Calculated properties

Calculations on MgLa3N in Pmmm with v2-sregTM yield a density of states within about 0.2 eV of the Fermi energy of 1.057 states/eV per atom. With DFT (PBEsol), we obtain for a freestanding sheet of BiSb3SeTe5 (remark: doubtful) a hole conductivity effective mass (directional harmonic mean) of 0.510 m₀. Calculations on a freestanding sheet of ordered GeS1.5Te0.5 (both in-plane lattice constants changed by +0.8%) with DFT (r2SCAN) yield an electron work function of 5.42 eV. With DFT (PBEsol), we obtain for rock-salt SnTe in Fm-3m, no. 225 (ε_[111] = +0.5%, uniaxial) a total energy per atom referenced to zero strain of 0.073 meV/atom and a uniaxial stress (+ tensile, − compressive) of 0.215 GPa. With DFT (PBEsol), we obtain for BaSb3 in P21/c an extinction coefficient at 193 nm of 1.957. With DFT (LDA), we obtain for the U-Pt-Ga compound UPtGa in P-62m, no. 189 (remark: doubtful: it includes the strain energy of another functional's geometry) a formation energy of -0.49 eV atom⁻¹. Calculations on MgCdHg2Se4 in P4mm with hybrid DFT (HSE06) yield a computed bandgap of 0.00 eV. With WC, we obtain for the Ti-Mn-Pt compound TiMnPt2 in P4/mmm, no. 123 (same cell size and shape as ZrMnPt2) a density of states within about 0.2 eV of the Fermi energy of 0.695 states/eV per atom, a Fermi velocity averaged over the Fermi surface of 3.261 10⁵ m/s, a spin polarisation of the electronic states near the Fermi level of -76.42 %, a highest spin moment of any atom of 3.148 Bohr magnetons, a magnetocrystalline anisotropy energy (MAE, easy axis positive) of 0.484 meV/atom and a magnetocrystalline anisotropy energy density (positive for an easy axis) of 4.973 MJ/m³.